Simulation summary

We ran r²SCAN on Pb3SeOI2 [Cm] and found that its calculated band gap is 1.69 eV.

We ran HSE06 on MnNbSe<sub>3</sub> [No. 11] and found that its calculated band gap is 0.00 eV.

We ran PBEsol+DMFT on Ca<sub>2</sub>MnSbO<sub>6</sub> [No. 12] (remark: not the ground state) and found that its calculated band gap is 1.79 eV.

When C14 TiCr<sub>2</sub> (-3% biaxial strain in the (0001) plane, other dimensions held) is calculated with HSE06, the calculated band gap is 0.00 eV.

We ran MS-B86bl on C<sub>4</sub>H<sub>3</sub>BrN<sub>2</sub> [No. 14] (at 3 GPa) and found that its calculated band gap is 3.22 eV.

We ran PBEsol on BeMg<sub>3</sub>S<sub>2</sub>Se<sub>2</sub> [No. 160] and found that its calculated band gap is 2.40 eV.

When SnGe<sub>2</sub>SiO<sub>8</sub> [No. 65] (+1.6% uniaxial strain along [010]) is calculated with HSE06@PBE, the calculated band gap is 3.69 eV.

We ran HSE06 on ZnSc2SnO6 [R3] and found that its calculated band gap is 4.77 eV.

We ran r²SCAN on CoPdSe3 [R3c] and found that its calculated band gap is 0.00 eV.

When C<sub>6</sub>H<sub>18</sub>BGaO [No. 14] is calculated with HSE06+D3, the calculated band gap is 6.85 eV.

When Ag<sub>2</sub>InAsS<sub>4</sub> [No. 82] is calculated with PBE0, the calculated band gap is 2.47 eV.

We ran HSE06 on SrCu3Ge4O12 [Im-3] (on the lattice of SrCu3Sn4O12) and found that its calculated band gap is 1.92 eV.

We ran CAM-B3LYP on TiS2Br2 [C2/m] (on the lattice of ZrS2Br2) and found that its calculated band gap is 4.98 eV.

When C<sub>6</sub>Cl<sub>2</sub>Sb<sub>2</sub>S<sub>4</sub> [No. 14] is calculated with HSE06+D3(BJ), the calculated band gap is 0.00 eV.

When Hf<sub>4</sub>SnS<sub>9</sub>Se [No. 156] (at 8 GPa) is calculated with HSE06+D3, the calculated band gap is 0.88 eV.

We ran TASK on C<sub>4</sub>H<sub>8</sub>N<sub>10</sub>O<sub>8</sub> [No. 2] (at 6 GPa) and found that its calculated band gap is 2.97 eV.

When ZrTeS<sub>2</sub> [No. 6] (+3% biaxial strain in the (001) plane) is calculated with HSE06+D3(BJ), the calculated band gap is 1.00 eV.

We ran vdW-DF-C09 on Y<sub>3</sub>CoTe [No. 11] and found that its calculated band gap is 0.00 eV.

When Si7C6Ge [R3m] is calculated with LDA, the calculated band gap is 0.00 eV.

When CGeSi<sub>3</sub> [No. 12] is calculated with LDA, the calculated band gap is 0.00 eV.

We ran r²SCAN on Ni<sub>3</sub>Ag<sub>3</sub>Sn<sub>2</sub> [No. 99] (-3.6% biaxial strain in the (001) plane) and found that its calculated band gap is 0.00 eV.

We ran HSE06 on CaIn5O8 [F-43m] (at 5 GPa) and found that its calculated band gap is 0.00 eV.

When LiH<sub>3</sub>N<sub>3</sub>C<sub>3</sub>Se<sub>3</sub>Cl [No. 160] (at 2 GPa) is calculated with B3LYP, the calculated band gap is 2.13 eV.

We ran WC on MoIr<sub>3</sub>Pt<sub>4</sub> [No. 139] (on the lattice of MoCo3Pt4) and found that its calculated band gap is 0.00 eV.